Simulation summary

We ran r²SCAN on intermetallic SrAu<sub>2</sub>GaAl in P4/nmm, No. 129 and found that its mean Bader charge on strontium atoms is 1.43 e, its mean Bader charge on gold atoms is -1.66 e, its mean Bader charge on gallium atoms is 0.33 e and its mean Bader charge on aluminum atoms is 1.57 e.

We ran r²SCAN+rVV10 on scandium telluride (Sc<sub>3</sub>Te<sub>4</sub>) in C2/m, No. 12 and found that its Sc 3d PDOS at E<sub>F</sub> (states/eV/Sc atom) is 0.66, its Te 5s PDOS at E<sub>F</sub> (states/eV/Te atom) is 0.002 and its Te 5p PDOS at E<sub>F</sub> (states/eV/Te atom) is 0.048.

We ran r²SCAN on zirconium iron silicide (ZrFeSi<sub>2</sub>) in Pnma, No. 62 and found that its mean ε2 over 800–2500 nm (interband only, no Drude term) is 20.

When Nb5Ga2Sn in Fmmm is calculated with r²SCAN, the free-carrier plasma frequency is 2.92 eV, the root-mean-square Fermi velocity is 2.91 ×10⁵ m/s, the figure of merit ρ<sub>0λ</sub> is 18.6 ×10⁻¹⁶ Ω m², the lowest Drude plasma frequency is 2.31 eV, the highest plasma frequency ω<sub>p</sub> in any direction is 3.77 eV and the ρλ along the most favorable axis is 13.2 ×10⁻¹⁶ Ω m².